Computed values

crystal  system  method  remark  result
Ni(CO)2* dissociation to Ni(CO)* + CO* on NiSi2(111)-Si  -  r2SCAN+rVV10//rev-vdW-DF2  the same calculation in rev-vdW-DF2 missed its lab check  forward activation barrier from the adsorbed reactant 0.67 eV
Sr,Mo-codoped polar orthorhombic ZrO2 (Pca2₁) with 3.12% Sr and 3.12% Mo on the cation sites  stress-free, one quasi-random Zr30SrMoO64 cell, single domain, axis 1 the long one and 3 along the polarization as counted from fluorite  r2SCAN+rVV10  -  clamped-ion piezoelectric stress constant e33 0.65 C m⁻²; internal-strain contribution to the piezoelectric constant e33 -2.64 C m⁻²; clamped-ion elastic modulus C33 418 GPa
gaseous Ru(CO)3(N2)  name: tricarbonyl(dinitrogen)ruthenium  binary-encounter-Bethe (BEB) theory on Hartree-Fock orbitals with an ωB97M-V threshold  not checked against measurements; Hartree-Fock's electronic state may differ from DFT's  electron-impact TICS at 8 eV 0.0202 Å²; electron-impact TICS at 10 eV 0.455 Å²; electron-impact TICS at 12 eV 1.23 Å²; electron-impact TICS at 15 eV 2.38 Å²; electron-impact TICS at 20 eV 4.55 Å²; electron-impact TICS at 30 eV 9.30 Å²
VO⁻ formation by gas-phase elimination of atomic Br from VOBr⁻  -  ωB97M-V//ωB97X-D3(BJ)  not checked against measurements  D(0 K) 4.44 eV